Simulation summary

GeMg2SrZn [No. 107] was studied in r²SCAN, where its C_abs/V of a small sphere in water (400–700 nm) equals 17 μm²/μm³ and its C_abs/V of a small sphere in water (700–1350 nm) equals 5.9 μm²/μm³. CsCuScTe3 [P21/m] was studied in r2SCAN+rVV10, where its density of states at the Fermi level equals 0.35 per eV per atom. Within r²SCAN, GaIr2Ni [No. 225] is found to have a mean atoms-in-molecules (AIM) basin volume for Ir of 16.9 Å^3, a mean atoms-in-molecules (AIM) basin volume for Ni of 9.4 Å^3 and a mean atoms-in-molecules (AIM) basin volume for Ga of 9.5 Å^3. Within HSE, Cr2O6Pd [No. 58] is found to have a maximum absolute local magnetic moment on Cr (atomic-sphere integration) of 1.73 Bohr magnetons. Within r2SCAN+rVV10, AlBaPd [No. 129] is found to have a mean atoms-in-molecules (AIM) basin volume for Ba of 34.8 Å^3, a mean atoms-in-molecules (AIM) basin volume for Pd of 37.2 Å^3 and a mean atoms-in-molecules (AIM) basin volume for Al of 9.9 Å^3. Within r2SCAN+U, Pu2HBr3 [C2/m] is found to have a density of states at the Fermi level of 0.73 per eV per atom. Ge4Rh4Sr3 [No. 217] was studied in r²SCAN, where its elastic shear modulus equals 43.8 GPa, its tensile modulus equals 115 GPa, its Poisson's ratio ν equals 0.31, its volumetric mass density equals 7.00 g/cm^3, its bulk modulus equals 102 GPa and its universal elastic anisotropy (A_U) equals 0.08. Within r²SCAN, CeO5Te [No. 15] is found to have a Ce-site V_zz of -11.8 ×10²¹ V/m², a (V_xx − V_yy)/V_zz at the Ce site of 0.22, a Te-site V_zz of 20.3 ×10²¹ V/m² and a (V_xx − V_yy)/V_zz at the Te site of 0.39. Within r2SCAN+rVV10, AsGaSiTe [No. 156] is found to have an E_hull of 93 meV per atom, a cohesive energy E_c of 3.53 eV per atom, a volumetric mass density of 4.74 g/cm^3 and a DFT+SOC formation energy of -0.174 eV per atom. Within r²SCAN, Ce2N2NpSe2 [No. 12] is found to have a mean atoms-in-molecules (AIM) basin volume for Ce of 20.4 Å^3, a mean atoms-in-molecules (AIM) basin volume for Np of 18.8 Å^3, a mean atoms-in-molecules (AIM) basin volume for N of 14.7 Å^3 and a mean atoms-in-molecules (AIM) basin volume for Se of 32.0 Å^3. Within r2SCAN+rVV10, KLiRuBr6 [P312] is found to have a modulus of the lithium nuclear quadrupole coupling e²Qq/h of 0.019 MHz, a highest zero-field quadrupole resonance frequency of the Li nuclei of 0.010 MHz, a Ru-site V_zz of 19.9 ×10²¹ V/m², a (V_xx − V_yy)/V_zz at the Ru site of 0.11, a modulus of the ruthenium nuclear quadrupole coupling e²Qq/h of 221 MHz and a highest zero-field quadrupole resonance frequency of the Ru nuclei of 66.2 MHz. Within r2SCAN+U, FeO9Rh2Sr4 [No. 150] is found to have an atomic volume of 13.4 Å3/atom. Within r2SCAN+rVV10, Cl6Cs5In [No. 12] is found to have an energy separation between the two highest valence bands of 1.28 eV. Within r²SCAN, Y4Mg7Si6 [C2/m] is found to have a Re ε_r at 633 nm wavelength of 6.7 and an imaginary dielectric function ε_2(633 nm) of 20. Within r²SCAN, AgAu5La6 [No. 71] is found to have a C_abs/V of a small sphere in water (400–700 nm) of 33 μm²/μm³ and a C_abs/V of a small sphere in water (700–1350 nm) of 7.2 μm²/μm³. SrPd2Sn [R-3m] was studied in r²SCAN, where its elastic stiffness constant C11 equals 141 GPa, its elastic stiffness constant C12 equals 66.3 GPa, its elastic stiffness constant C13 equals 26.7 GPa, its elastic stiffness constant C33 equals 73.8 GPa, its elastic stiffness constant C44 equals 15.6 GPa and its elastic stiffness constant C14 equals -1.1 GPa.